| Formula | Space group | Case | expt. | Theory | Remark | Result |
|---|---|---|---|---|---|---|
| Sr10N4SeS3 | P1, no. 1 | (010)-plane biaxial strain: -2% | - | hybrid DFT (HSE06) | - | calculated direct band gap 1.792 eV; hole effective mass mh* harmonically averaged over directions 1.752 mₑ; strain energy per atom 7.047 meV per atom; ⟨σ∥⟩ (tension positive) -2.275 GPa |
| ordered Ta0.625Nb0.375 | P4/mmm, no. 123 | (001)-plane biaxial strain: +0.75% | - | WC | - | electronic density of states near the Fermi level (within about 0.2 eV) 1.494 states/eV per atom |
| Hf-Pd-Al compound HfPd2Al | P63/mmc, no. 194 | - | - | hybrid DFT (HSE06) | - | electronic density of states near the Fermi level (within about 0.2 eV) 0.393 states/eV per atom |
| V-Ir compound V11Ir | Immm, no. 71 | - | - | DFT-PBEsol | - | elastic-constant Debye temperature TD 398.7 K |
| CFN | Imm2 | - | - | GLLB-SC | - | electron effective mass 0.86 mₑ |
| B2 nickel monoaluminide | - | - | band gap 0 eV (CsCl structure, metallic, no gap) | hybrid DFT (HSE06) | - | calculated VBM–CBM gap 0.00 eV |
| Li3N (lithium nitride) | Cmcm, no. 63 | - | Li3N (P6/mmm): refractive index 2.12 (at 589 nm) | mTASK | - | strong optical absorption onset E_onset at 10 μm⁻¹ 3.832 eV; power reflection coefficient at 589 nm 11.15 %; optical constant n at 589 nm 2.003; extinction coefficient k at 589 nm 0.000; optical constant n at 193 nm 2.276; extinction coefficient k at 193 nm 1.045 |
| NbMo3Se7Te | P3m1, no. 156 | (0001)-plane biaxial strain: +2%, cell clamped out of plane | - | r²SCAN-L | doubtful: the average over energy may be far from the value at the Fermi level itself, and can even change the other way | electronic density of states near the Fermi level (within about 0.4 eV) 0.255 states/eV per atom |
| magnesium chromium oxide (Mg2Cr2O7) | C2/m, no. 12 | moments aligned ↑↑↓ | - | DFT (r2SCAN) | - | largest local magnetic moment (spin contribution) 1.101 Bohr magnetons; E − E(FM start) 0.509 meV per Cr atom |
| Fe3Ir4 | I4/mmm | - | - | MACE-MPA-0 (machine-learned potential) | without LO-TO splitting | maximum zone-center phonon frequency (no LO-TO splitting) 230 1/cm |
| lanthanum gadolinium selenide (La6GdSe8) | Fm-3m, no. 225 | (001)-plane biaxial strain: -1.2% | - | DFT-PBEsol | - | electronic density of states near the Fermi level (within about 0.4 eV) 0.806 states/eV per atom; largest local magnetic moment (spin contribution) 6.875 Bohr magnetons; strain energy per atom 4.653 meV per atom; ⟨σ∥⟩ (tension positive) -2.246 GPa |
| scandium platinum antimonide (ScPt5Sb) | P4/mmm, no. 123 | - | - | MACE-MPA-0 (machine-learned potential) | - | Voigt–Reuss–Hill shear modulus 62.75 GPa; E_VRH 168.2 GPa; elastic modulus C11 233.9 GPa; elastic modulus C12 147.7 GPa; elastic modulus C13 144.3 GPa; elastic modulus C33 243.4 GPa |